Calculated properties

formula, symmetry, system, method, remark, vacuum work function [eV]
AuAgIn, -, "(001) film, about 9 Å thick, with Sn for the outermost Au", DFT (PBEsol), doubtful, 4.03
hexagonal AlCrTaC(10-10) slab, P6₃mc, t_film = 5.1 Å, DFT (PBEsol), -, 4.53